First-principles data

DFT-HSE06 run on GeOs₄Si₃ (space group R3, no. 146) finished: electron effective mass = 1.45 mₑ
HLE16 run on AlPS4 (space group C2/m), sheet, 1 layer finished: ionisation energy = 7.86 eV
DFT (LDA) run on Pb3Sn2SeTe4 (space group Imm2), (100) surface, 8.9 Å film finished: ionisation energy = 4.68 eV
DFT-r2SCAN run on copper phosphide Cu₅P₂ (space group Ibam, no. 72), (010) surface, 11.1-Å-thick slab finished: average nearest-neighbor distance = 2.296 Å, slab thickness d between the centres of the outermost atoms = 10.05 Å, separation of the closest pair of atoms = 2.229 Å
DFT-HSE06 run on Ba₂Pt₂Al intermetallic (space group R-3m, no. 166) finished: density of states within about 0.2 eV of the Fermi energy = 0.580 states/eV per atom
PBEsol+DMFT run on Fe₆Ga intermetallic (space group R-3m, no. 166), (0001) surface, 11.4-Å-thick slab finished: maximum PM-phase persistent d-shell moment = 2.726 Bohr magnetons, largest instantaneous d-shell moment m_inst = 2.867 Bohr magnetons
DFT-r2SCAN run on Si4C3Ge (space group Pmn21), neutral Ge vacancy, 32-atom cell, from the pure elements finished: formation energy = 0.45 eV
DFT-PBEsol run on Co₂Pd₃Ni₄ intermetallic (space group C2/m, no. 12), (001) surface, 5.5-Å-thick slab finished: average nearest-neighbor distance = 2.442 Å, slab thickness d between the centres of the outermost atoms = 3.910 Å, separation of the closest pair of atoms = 2.362 Å